Computed values

A Ta atom (in C8H24N4Ta; bonded to 4 N, and to Ge of the surface) of reacted Ta(NMe2)5 (split into C8H24N4Ta (on Ge) and C2H6N (on Ge)) on bare Ge(100), with buckled dimers (p(2×2)) (coverage 0.78 per nm²) was studied in r²SCAN on r²SCAN+rVV10 geometries (remark: other products may be lower), where its Bader charge of Ta (ground state) equals 2.35 e.
A Ta atom (bonded to 2 O at 1.93 to 2.30 Å and 4 N at 2.13 to 2.31 Å; bonded to the added O; in the electrode's outer plane) at O on N's site (in the electrode's outer plane) in a stack of TaN(001)/a-SiO₂/TaN(001) MIM structure with 4.0 added oxygen atoms per nm² was studied in DFT-r2SCAN (remark: one small model of the interface), where its Bader charge of Ta (ground state) equals 2.35 e.
Within DFT-r2SCAN, Ta interstitial in a-In₂O₃ (charge +5 e, most stable site in each amorphous cell, cell-averaged) (remark: a learned potential made the glass) is found to have a Bader charge of Ta of 3.01 e and a net spin moment of 0.0 μB.
A surface Ta atom (bonded to 5 N, and to Si of the adsorbate; 0.5 Å below the adsorbate-free surface's top heavy atom) beside reacted SiI4 (split into I2Si (on Ta) and 2 × I (on Ta)) on adsorbate-free cubic-phase TaN(100) with structural distortion (adsorbed at a surface density of 0.65 × 10¹⁴ per cm²) was studied in r²SCAN on r²SCAN+rVV10 geometries (remark: the thin slab distorts; the surface is metastable, as it has a lower form; other products may be lower), where its Bader charge of Ta (ground state) equals 1.75 e and its Bader charge of Ta (with the core hole, counting its charge) equals 1.20 e.
A surface Ta atom (bonded to 10 Ta, and to 2 Cl of the adsorbate; level with the adsorbate-free surface's top heavy atom) beside reacted WCl5 (split into ClW (on Ta) and 4 × Cl (on Ta)) on clean (110) surface of tantalum (adsorbed at a surface density of 0.81 × 10¹⁴ per cm²) was studied in r²SCAN on r²SCAN+rVV10 geometries (remark: other products may be lower), where its Bader charge of Ta (ground state) equals 0.29 e and its Bader charge of Ta (with the core hole, counting its charge) equals -0.40 e.
Taᵢ diffusion in nickel disilicide in Fm-3m was studied in DFT-r2SCAN, where its Bader charge of Ta (at the transition state) equals 0.99 e, its magnetic moment of Ta (at the transition state) equals 0 μB, its relaxation volume (at the transition state) equals 27.0 Å³, its shortest Ta-Ni distance (at the transition state) equals 2.30 Å and its shortest Ta-Si distance (at the transition state) equals 2.46 Å.
A Ta atom (bonded to 5 N, and to O of the surface) of intact adsorbed Ta(NMe2)5 on clean m-ZrO₂(-111) (adsorbed at a surface density of 0.75 × 10¹⁴ per cm²) was studied in r²SCAN on r²SCAN+rVV10 geometries (remark: partly dissociated, with a bond stretched by over 18%), where its Bader charge of Ta (ground state) equals 2.66 e, its Bader charge of Ta (with the core hole, counting its charge) equals 2.38 e and its adsorbate's gain of Bader electrons with the core hole (which overstates the charge transfer) equals 0.28.
Ta migration by the vacancy mechanism in PtAl2 in Fm-3m (on Al's site, paired with a vacancy of Al) was studied in DFT-r2SCAN, where its Bader charge of Ta (at the transition state) equals 1.29 e, its magnetic moment of Ta (at the transition state) equals 0 μB, its relaxation volume (at the transition state) equals -1.4 Å³, its shortest Ta-Pt distance (at the transition state) equals 2.52 Å and its shortest Ta-Al distance (at the transition state) equals 2.81 Å.